formula & method & remark & result \\
\hline
reaction C6H6* → cyclo[CCHCHCHCHCH]* + H* on Si-terminated TiSi(210) (axes b < c < a) & harmonic transition-state theory on r²SCAN+rVV10//rev-vdW-DF2 & the same calculation in rev-vdW-DF2 missed its lab check on barriers & log10 of the forward rate constant in s⁻¹ (200 °C) 1.4; log10 of the forward rate constant in s⁻¹ (300 °C) 3.4; log10 of the forward rate constant in s⁻¹ (400 °C) 4.8; log10 of the backward rate constant in s⁻¹ (300 °C, per site at unit coverages) 4.5; log10 of the reaction probability per collision from the gas (300 °C) -6.3 \\
CH3C(C)CH2* dissociation to CH2C(C)CH2* and H* on the Mo/N termination of β-Mo2N(001) & harmonic transition-state theory on optB88-vdW//rev-vdW-DF2 & the same calculation in rev-vdW-DF2 missed its lab check on barriers & log10 of the forward rate constant in s⁻¹ (200 °C) 9.4; log10 of the forward rate constant in s⁻¹ (300 °C) 9.9; log10 of the forward rate constant in s⁻¹ (400 °C) 10.3; log10 of the backward rate constant in s⁻¹ (300 °C, per site at unit coverages) 5.1 \\